DFT results

compound; symmetry; method; remark; mh* (harmonic average over directions) [m0]
Al5As6In; P3m1, #156; DFT (LDA); -; 0.225
GaIn3Se2Te2; P3m1, #156; r2SCAN+rVV10; -; 0.154
Pb2SeSnTe2; P-3m1, #164; DFT (PBEsol); doubtful; 0.092
MgO4Zn3; P3m1, #156; vdW-DF-C09; -; 0.808